Computed values

Crystal; Theory; Remark; Result
Ge0.64Zr0.21Ti0.09Bi0.06O1.97 glass; r2SCAN+rVV10; a learned potential made the glass; "material density 4.473 g/cm^3; Young's modulus E 65.2 GPa; avg. CN of cations 4.66; avg. bond length 1.902 Å; formation energy per atom (E_form) -2.24 eV per atom"
Al0.4Sn0.4In0.2O1.7 glass; r2SCAN meta-GGA; a learned potential made the glass; DC dielectric constant 12.2